First-principles data

Al3 Ni2 [P3̄m1], migration of the Cl interstitial, (001) in-plane diffusion, highest-lying saddle configuration, chlorine neighboured by 1 Ni and 4 Al by r2SCAN meta-GGA → d_min(Cl-Ni) 2.23 Å, d_min(Cl-Al) 2.29 Å, distance between the Cl atom and the closest Al site of the perfect lattice 2.04 Å